compound  space group  system  method  remark  specific surface energy [J/m2]
AgZn$_{4}$  I4/m, No. 87  (110) face, 4.3 Å thick layer  LDA  doubtful: it includes the strain energy of another functional's geometry  1.23
TiMo  Pmmn  (100) surface, 4.4 Å film  PBEsol  -  2.45